C$_{13}$H$_{16}$N$_4$OS [P$\bar{1}$] / r2SCAN+rVV10 / average volume of carbon atoms by Bader partitioning: 9.6 Å^3 / average volume of hydrogen atoms by Bader partitioning: 5.9 Å^3 / average volume of oxygen atoms by Bader partitioning: 17.4 Å^3 / average volume of nitrogen atoms by Bader partitioning: 13.1 Å^3 / average volume of sulfur atoms by Bader partitioning: 33.7 Å^3
Zr$_5$Si$_2$P$_2$ [Cmce] / DFT-r2SCAN / average volume of zirconium atoms by Bader partitioning: 14.9 Å^3 / average volume of silicon atoms by Bader partitioning: 21.5 Å^3 / average volume of phosphorus atoms by Bader partitioning: 23.9 Å^3
orthorhombic Mn2B [Fddd] / DFT-r2SCAN / average volume of manganese atoms by Bader partitioning: 9.6 Å^3 / average volume of boron atoms by Bader partitioning: 8.2 Å^3
Mg$_6$CrO$_8$ [Fm$\bar{3}$m] / r2SCAN+U / average volume of magnesium atoms by Bader partitioning: 4.5 Å^3 / average volume of chromium atoms by Bader partitioning: 6.5 Å^3 / average volume of oxygen atoms by Bader partitioning: 14.2 Å^3
Bi$_3$IrS$_6$ [P2$_1$/m] / r2SCAN+rVV10 / average volume of bismuth atoms by Bader partitioning: 24.1 Å^3 / average volume of iridium atoms by Bader partitioning: 16.2 Å^3 / average volume of sulfur atoms by Bader partitioning: 25.0 Å^3
SrAu$_{10}$In$_2$ [Fmmm] / DFT-r2SCAN / average volume of strontium atoms by Bader partitioning: 18.2 Å^3 / average volume of gold atoms by Bader partitioning: 21.2 Å^3 / average volume of indium atoms by Bader partitioning: 16.2 Å^3
Ta$_2$Rh$_3$Zn [P$\bar{3}$m1] / DFT-r2SCAN / average volume of tantalum atoms by Bader partitioning: 13.4 Å^3 / average volume of rhodium atoms by Bader partitioning: 17.4 Å^3 / average volume of zinc atoms by Bader partitioning: 11.0 Å^3
RbNiH$_3$ [P6$_3$/mmc] / DFT-r2SCAN / average volume of rubidium atoms by Bader partitioning: 28.5 Å^3 / average volume of nickel atoms by Bader partitioning: 12.8 Å^3 / average volume of hydrogen atoms by Bader partitioning: 9.3 Å^3
HgP15 [P-1] / r2SCAN+rVV10 / average volume of mercury atoms by Bader partitioning: 27.6 Å^3 / average volume of phosphorus atoms by Bader partitioning: 20.5 Å^3
InGa$_2$ [Cmmm] / DFT-r2SCAN / average volume of indium atoms by Bader partitioning: 22.9 Å^3 / average volume of gallium atoms by Bader partitioning: 19.8 Å^3
NiGeO3 [Pmma] / r2SCAN+U / average volume of nickel atoms by Bader partitioning: 9.5 Å^3 / average volume of germanium atoms by Bader partitioning: 7.5 Å^3 / average volume of oxygen atoms by Bader partitioning: 12.8 Å^3
Ir$_3$Si$_5$ [P2$_1$/c] / DFT-r2SCAN / average volume of iridium atoms by Bader partitioning: 21.7 Å^3 / average volume of silicon atoms by Bader partitioning: 10.6 Å^3